First-principles data

compound & symmetry & case & functional & remark & result \\
\hline
trigonal Sn$_2$Si$_3$C$_4$Ge & P3m1 & -0.5% uniaxial strain parallel to [11-20] & PET-MAD-S 1.6 (machine-learned potential) & without LO-TO splitting & highest phonon wavenumber at q = 0 (without LO–TO splitting) 864 cm-1 \\
trigonal Ca$_3$SSe$_2$ & P-3m1 & - & mTASK & - & hole conductivity effective mass (directional harmonic mean) 0.577 mₑ \\
tetragonal intermetallic Hf$_3$FeRh$_2$ & P4/mmm & - & GGA-PBEsol & - & B$_0$ 186 GPa \\
trigonal ordered Nb$_{0.5}$Ta$_{0.5}$Mo$_2$ & P3m1 & - & GGA-PBEsol & - & D(E) averaged from about 0.2 eV below to about 0.2 eV above E$_F$ 0.487 states/eV per atom; Voigt–Reuss–Hill shear modulus 103.1 GPa; VRH Young's modulus 272.2 GPa; elastic tensor component C$_{11}$ 382.7 GPa; elastic tensor component C$_{12}$ 179.5 GPa; elastic tensor component C$_{13}$ 193.4 GPa \\
hexagonal TiSiC$_2$ & P6$_3$mc & -3% isotropic strain within the (10-10) plane & r²SCAN & - & energy relative to the unstrained structure 24.34 meV atom⁻¹; half-trace of the in-plane stress tensor (compression negative) -11.20 GPa \\
MoPt2-type WPt$_2$ & - & +1% isotropic strain within the (001) plane & PET-OMAD-S (machine-learned potential) & without LO-TO splitting & highest phonon wavenumber at q = 0 (without LO–TO splitting) 189 cm-1 \\
rhombohedral La$_2$VNiO$_6$ (lanthanum vanadium nickel oxide) & R-3 & - & GGA-PBEsol & not the ground state & elastic tensor component C$_{13}$ 128.8 GPa; elastic tensor component C$_{33}$ 267.6 GPa; elastic tensor component C$_{44}$ 48.98 GPa; Poisson's ratio (Voigt–Reuss–Hill average) 0.360; polycrystalline longitudinal elastic wave velocity v$_l$ 6.043 km/s; polycrystalline transverse sound velocity 2.822 km/s \\
tetragonal ordered MgTe$_{0.5}$Se$_{0.5}$ & P4/mmm & m/n superlattice, m = 3, n = 3 & PET-OMAD-S+D3(BJ) (machine-learned potential) & - & mean atomic volume 22.1 Å^3/atom \\